{"compound": "AlGa3InP5(11-20) surface", "space_group": "R3m", "system": "t_film = 5.9 Å", "method": "HSE06", "electron affinity [eV]": 4.7}